{"compound": "TaNbRh2Sn2", "space_group": "Pm", "method": "r2SCAN", "formation energy per atom [eV/atom]": -0.55}
{"compound": "K2SrCd2Se4", "space_group": "#12", "method": "r2SCAN+rVV10", "formation energy per atom [eV/atom]": -1.34}
{"compound": "Au6InGa2", "space_group": "#15", "method": "r2SCAN", "formation energy per atom [eV/atom]": -0.14}
{"compound": "Ca2SiS4", "space_group": "Fddd", "method": "r2SCAN", "formation energy per atom [eV/atom]": -1.72}
{"compound": "NbPd12Zn3", "space_group": "#123", "method": "r2SCAN", "formation energy per atom [eV/atom]": -0.37}
{"compound": "Ca6Al2Sb", "space_group": "Immm", "method": "r2SCAN", "formation energy per atom [eV/atom]": -0.40}
{"compound": "Y2ScInS6", "space_group": "#146", "method": "r2SCAN", "formation energy per atom [eV/atom]": -1.90}
{"compound": "Sr3Fe2(SeO3)6", "space_group": "#167", "method": "r2SCAN+U", "formation energy per atom [eV/atom]": -1.71}
{"compound": "Rb2PbPuBr8", "space_group": "#10", "method": "r2SCAN+U", "formation energy per atom [eV/atom]": -1.57}
{"compound": "C5H4O2N2", "space_group": "#11", "method": "r2SCAN+rVV10", "formation energy per atom [eV/atom]": -0.30}
{"compound": "NpRu2RhB2", "space_group": "#65", "method": "r2SCAN", "formation energy per atom [eV/atom]": -0.59}
{"compound": "PaOBr", "space_group": "R-3m", "method": "r2SCAN+rVV10", "formation energy per atom [eV/atom]": -2.66}
{"compound": "BaPdAgSn2", "space_group": "#119", "method": "r2SCAN", "formation energy per atom [eV/atom]": -0.56}
{"compound": "Zn3Ga3Al", "space_group": "#148", "method": "r2SCAN", "formation energy per atom [eV/atom]": 0.09}
{"compound": "Y2TaCo2", "space_group": "#71", "method": "r2SCAN", "formation energy per atom [eV/atom]": -0.03}
{"compound": "Zr2Be2Cd", "space_group": "Cmmm", "method": "r2SCAN", "formation energy per atom [eV/atom]": -0.20}